## Fe59P23Si18 glass
r2SCAN results
remark: a learned potential made the glass
density: 6.34 g cm⁻³

## SiLaOxNy glass (Si:La = 54:46, O:N = 61:39)
a learned potential results
density: 4.745 g cm⁻³
number density: 69.785 atoms/nm³
mean cation co-ordination number: 5.449